{"formula": "gas-phase reaction Ga(tfac) → Ga + tfac", "case": "tfac: trifluoroacetylacetonato", "xc": "PBE0-D3(BJ)", "shortest Ga-O distance to the leaving ligand in the reactant [angstrom]": 2.057, "longest Ga-O contact to the leaving ligand before dissociation, in the reactant [angstrom]": 2.063, "cumulative Wiberg-Mayer bond order of the leaving ligand to the remaining fragment": 0.96, "q_Bader(leaving ligand) in the reactant [e]": -0.76, "unrelaxed electronic dissociation energy [kJ mol⁻¹]": 482}